First-principles data

compound & space group & system & theory & remark & result \\
\hline
LiZn2GaSe4 & I-42m & neutral Ga-on-Zn antisite, 40-atom cell & r²SCAN & - & average nearest-neighbor outward relaxation at the defect site 0.083 Å; max. displacement of host atoms 0.083 Å \\
TeSO4 & Cc & neutral O vacancy (V_O) (site 1 of 4), 24-atom cell & HSE & doubtful: a label or description may not fit the structure that was computed & average nearest-neighbor outward relaxation at the defect site -0.529 Å \\
Mg3AgIn12 & P4/mmm & neutral In vacancy (site 1 of 5), 32-atom cell & r²SCAN & - & average nearest-neighbor outward relaxation at the defect site -0.088 Å; max. displacement of host atoms 0.221 Å \\
Be12Fe & I4/mmm & neutral Fe vacancy (V_Fe), 52-atom cell & r²SCAN & - & average nearest-neighbor outward relaxation at the defect site 0.040 Å; max. displacement of host atoms 0.045 Å \\
YSc2N & R-3m & neutral Y vacancy (V_Y), 36-atom cell & GGA-PBEsol & - & average nearest-neighbor outward relaxation at the defect site -0.050 Å; max. displacement of host atoms 0.673 Å \\
Mg4CdZnSe6 & P2/m & neutral Se vacancy (V_Se) (site 4 of 4), 24-atom cell & r²SCAN & - & average nearest-neighbor outward relaxation at the defect site 0.035 Å; max. displacement of host atoms 0.059 Å \\
Ga8TeSe5S2 & P3m1 & neutral Ga vacancy (site 5 of 8), 48-atom cell & r2SCAN+D3(BJ) & - & average nearest-neighbor outward relaxation at the defect site -0.281 Å; max. displacement of host atoms 1.302 Å \\
Ta8Al & I4/mmm & neutral Ta vacancy (V_Ta) (next to 2 Al and 12 Ta), 27-atom cell & r²SCAN & - & average nearest-neighbor outward relaxation at the defect site -0.025 Å; max. displacement of host atoms 0.172 Å \\